Formula	Symmetry	System	Theory	Remark	Result	experiment
In3 S12 Sc7	C2/c	-	r²SCAN+rVV10	-	theoretical density 3.61 g/cm3; decomposition energy ΔEd (compound minus competing phases) 20 meV per atom; cohesive energy (E_coh) 5.22 eV per atom	-
Hg2SiO4	Fddd	-	hybrid DFT (HSE06)	-	calculated Eg^dir 2.99 eV; calculated E_gap with SO coupling 3.00 eV	-
Ta10Ni2Rh3	Pnnm	-	DFT (r2SCAN)	-	theoretical density 15.40 g/cm3; decomposition energy ΔEd (compound minus competing phases) 58 meV per atom; cohesive energy (E_coh) 7.31 eV per atom; D(EF) 0.79 per eV per atom	-
Cd1 O3 Zr1	R3̄	-	DFT (r2SCAN)	-	volume 13.3 A^3/atom	-
Sr3Ta5O15	P4/mbm	-	DFT (r2SCAN)	-	volume 13.3 A^3/atom	-
Fe3 Pt1	Pm3̄n	-	BEEF-vdW	-	largest atomic magnetic moment 2.86 Bohr magnetons; saturation magnetisation μ_0M_s 1.92 T; Fermi-level spin polarization magnitude 69 %; lowest energy among non-FM spin configurations, referenced to FM 180 meV per magnetic atom	Fe3 Pt1 (Cu3Au type, Pm-3m): ordered moment = 2.7 μB (for Fe, 4.2 K, atomically ordered), saturation moment per atom = 2.24 μB (0 K, ordered state)
Ga3 Ni4 Sb1	Im3̄m	-	r²SCAN+rVV10	-	G 38 GPa; E-modulus 104 GPa	-
ZnBeO2	Pca21	interstitial Au	r²SCAN, against HSE06's band edges	-	deepest defect energy level (above the VBM or below the CBM, whichever is closer) 1.13 eV	-
S8 V5	C2/m	-	DFT (PBEsol)	-	formation enthalpy -1.05 eV per atom	-
Al8 Co1 Fe2	C2/m	(010) facet	DFT (r2SCAN)	-	γ_surf 1.52 J/m^2	-
Re1 W3	Cmmm	(001) facet	DFT (r2SCAN)	on the W side of (001), with the saddle 0.12 eV below the gas	r²SCAN barrier height Eb for dissociative chemisorption of gaseous H₂O 0.00 eV	-
BaAl2As2	P21/c	-	r²SCANh	-	band gap calculated with the r2SCANh hybrid functional 1.70 eV	-